Formula & Case & Method & Remark & Result \\
\hline
gas-phase electron-impact dissociative ionization e + ClCN → CCl⁺ + N + 2e & parent molecule: cyanogen chloride & r²SCAN-D4//ωB97X-D3(BJ) & - & 0 K thermochemical threshold energy 16.82 eV \\
amorphous SiO2 with 4.1 OH per nm² & reaction O-H* + AlMe2(OiPr) → O-AlMe2* + iPrOH (AlMe2(OiPr) = isopropoxodimethylaluminium) at a full inhibitor layer of bis(dimethylamino)dimethylsilane (bound by SiMe2(NMe2)2 + H* → SiC4H12N* + C2H7N; 2.1 per nm²), 1.45 nm² cell & r²SCAN+rVV10 & one patch of a glass that a learned potential made; the slab has a lower form & Bader net atomic charge of the reacting Al at the saddle point 2.47 e \\